## tetragonal Cu2ScY (P4/mmm, no. 123)
r2SCAN results
wavelength of the dip in reflectivity: 420 nm
reflectance at the local minimum of the reflection spectrum: 30 %

## Ba3Ta2VO9 (P-3m1)
HSE06 results
calculated smallest direct gap: 2.19 eV
calculated fundamental gap including spin–orbit effects: 1.92 eV